Simulation summary

r2SCAN gives ScRhAu4 (C2/m) an average Bader charge of Sc of 1.71 e, an average Bader charge of Rh of -0.16 e and an average Bader charge of Au of -0.39 e.
r2SCAN gives tetragonal Al8Cu4Ho (I4/mmm) a reflectance dip wavelength of 650 nm and a reflectance at the dip of 63 %.
r2SCAN predicts that orthorhombic Au3Ba2Ge (Pmm2) has an imaginary dielectric function ε_2 (interband only) at 3 eV of 5.0 and an imaginary dielectric function ε_2 (interband only) at 5 eV of 7.0.
r2SCAN predicts that AgZn2GaSe4 (Pm) has an average Bader charge of Ag of 0.32 e, an average Bader charge of Zn of 0.83 e, an average Bader charge of Ga of 1.08 e and an average Bader charge of Se of -0.77 e.
r2SCAN gives Zr3Zn4In2 (C2/m) a C46 of 5.3 GPa.
r2SCAN predicts that W2Ru5ZnB2 (P4/mbm) has a nearest-neighbour bond length d(Ru–B) of 2.12 Å, a nearest-neighbour bond length d(Ru–Zn) of 2.55 Å and a nearest-neighbour bond length d(W–B) of 2.55 Å.
r²SCAN+rVV10 shifted to the HSE06 gap gives monoclinic BiK3Pu2S6 (C2/m) a direct absorption onset at α = 1 μm⁻¹ of 3.01 eV, a calculated absorption threshold measured from the band-gap energy of 0.12 eV, a direct absorption onset at α = 10 μm⁻¹ of 4.33 eV, an α_dir(589 nm) of 0.00 per μm and a limiting efficiency of a 0.5-micrometre-thick solar cell based on the direct absorption spectrum of 4.2 %.
r2SCAN gives tetragonal CeCoSb2 (P4/nmm) a number of electrons in occupied 5d states per Ce atom of 2.4, an occupied Ce 5d band centre relative to E_F of -2.67 eV, a number of electrons in occupied 4f states per Ce atom of 1.2, an occupied Ce 4f band centre relative to E_F of -0.44 eV, a number of electrons in occupied 3d states per Co atom of 7.9 and an occupied Co 3d band centre relative to E_F of -1.88 eV.